Compound, Case, Method, Remark, Result
gaseous Rh(CO)3⁻, anion of: tricarbonylrhodium, ωB97M-V//ωB97X-D3(BJ), -, GS spin multiplicity 1
gaseous TaHF2, name: difluorohydridotantalum, ωB97M-V//ωB97X-D3(BJ), a ground state's spin is unsure, GS spin multiplicity 3
gaseous ReO2F, name: fluorodioxorhenium, ωB97M-V//ωB97X-D3(BJ), -, GS spin multiplicity 1
gaseous IrOF3⁻, anion of: trifluorooxoiridium, ωB97M-V//ωB97X-D3(BJ), a ground state's spin is unsure, GS spin multiplicity 4
gaseous Mo(OH)4⁻, anion of: tetrahydroxomolybdenum, ωB97M-V//ωB97X-D3(BJ), a ground state's spin is unsure, GS spin multiplicity 4
gaseous Mo(iPrCp)2H2⁻, anion of: dihydridobis(isopropylcyclopentadienyl)molybdenum, ωB97M-V//ωB97X-D3(BJ), the ion is at best metastable, GS spin multiplicity 2
gaseous GeMeF, name: fluoro(methyl)germanium, ωB97M-V//ωB97X-D3(BJ), -, GS spin multiplicity 1
gaseous Cu(vtms)⁺, "rearranged, cation of: (vinyltrimethylsilane)copper", ωB97M-V//ωB97X-D3(BJ), -, GS spin multiplicity 1
gaseous Co(HCOO)(CO)3, -, ωB97M-V//ωB97X-D3(BJ), -, GS spin multiplicity 3
gaseous Mn(OH)2⁺, cation of: dihydroxomanganese, ωB97M-V//ωB97X-D3(BJ), -, GS spin multiplicity 5
gaseous Ru(Me-amd)2(CO)2, "Me-amd: N,N'-dimethylacetamidinate", ωB97M-V//PBE0-D3(BJ), -, "ground-state spin degeneracy, 2S+1 1"
gaseous Nb(OEt)3⁻, anion of: triethoxoniobium, ωB97M-V//ωB97X-D3(BJ), the ion is at best metastable, GS spin multiplicity 2
gaseous Mo(CH3CH(CH3)O)Cl3, -, ωB97M-V//ωB97X-D3(BJ), -, GS spin multiplicity 3
gaseous NiMe2⁻, anion of: dimethylnickel, ωB97M-V//ωB97X-D3(BJ), -, GS spin multiplicity 2
gaseous FeMe2⁺, cation of: dimethyliron, ωB97M-V//ωB97X-D3(BJ), -, GS spin multiplicity 4
gaseous Ni(tmeda)(SiH3)Cl, tmeda: tetramethylethylenediamine, ωB97M-V//ωB97X-D3(BJ), -, GS spin multiplicity 1